Computed values

## tetragonal LaAc (#123)
r2SCAN meta-GGA results
remark: doubtful: the cell and its end members may not have kept one structure
energy of mixing from Ac and La in the Fm-3m structure: 6.599 meV/atom